Computed values

SrLaNO (No. 160) by DFT (r2SCAN) => formation energy from the elements -2.28 eV per atom
WRh2 (No. 63) by WC (remark: doubtful: it includes the strain energy of another functional's geometry) => formation energy from the elements -0.27 eV per atom